VWO₄ [Pc] by PBE => mean distance from W to its 7 nearest neighbours 2.045 Å
W3MoS4Te4 [Pm] by rev-vdW-DF2 => volume 21.7 Å³ per atom